DFT results

Formula	Symmetry	Functional	Result
Hf2Co12P7	No. 174	r²SCAN	mean Bader charge on hafnium atoms 1.84 e; mean Bader charge on cobalt atoms 0.10 e; mean Bader charge on phosphorus atoms -0.69 e
Cs2Cd2O3	P21/c	r²SCAN	mean Bader charge on cesium atoms 0.79 e; mean Bader charge on cadmium atoms 1.14 e; mean Bader charge on oxygen atoms -1.28 e
LiIn2NpCl6	C2/m	r²SCAN+U	mean Bader charge on lithium atoms 0.92 e; mean Bader charge on indium atoms 0.82 e; mean Bader charge on neptunium atoms 2.10 e; mean Bader charge on chlorine atoms -0.78 e
Sr3GaSb3	No. 14	r²SCAN+rVV10	mean Bader charge on strontium atoms 1.42 e; mean Bader charge on gallium atoms 0.08 e; mean Bader charge on antimony atoms -1.44 e
NaBaH	No. 129	r²SCAN+rVV10	mean Bader charge on sodium atoms -0.36 e; mean Bader charge on barium atoms 1.15 e; mean Bader charge on hydrogen atoms -0.78 e
InGa5I6	C2/m	r²SCAN+rVV10	mean Bader charge on indium atoms 0.62 e; mean Bader charge on gallium atoms 0.55 e; mean Bader charge on iodine atoms -0.56 e
BaPt4Ga4	No. 137	r²SCAN	mean Bader charge on barium atoms 1.37 e; mean Bader charge on platinum atoms -1.00 e; mean Bader charge on gallium atoms 0.66 e
Ba2ScP2	Ibam	r²SCAN+rVV10	mean Bader charge on barium atoms 1.21 e; mean Bader charge on scandium atoms 1.52 e; mean Bader charge on phosphorus atoms -1.97 e